Computed values

| formula | space group | system | theory | remark | dipole moment per step-edge period μ_step (positive for a work function decrease) [D] |
|---|---|---|---|---|---|
| Cu | Fm3̄m | [11̄2]-oriented step edge on the (110) face, non-reconstructed (11 9 1̄) vicinal slab, 1 ML step height, 10.3 Å terrace width | RPBE on rescaled PBEsol geometries | rough, as it depends on the slab's thickness; such dipoles came out smaller than the few measured ones | 0.008 |
| Mo | Im3̄m | [011̄] step (for a miscut toward (111)) on the (211) surface, non-reconstructed (433) vicinal slab, 1 ML step height, 6.3 Å terrace width | PBEsol | such dipoles came out smaller than the few measured ones | 0.122 |
| Ir | Fm3̄m | [010]-oriented step edge on the (100) face, non-reconstructed (701) vicinal slab, 1 ML step height, 13.4 Å terrace width | RPBE on rescaled PBEsol geometries | such dipoles came out smaller than the few measured ones | 0.283 |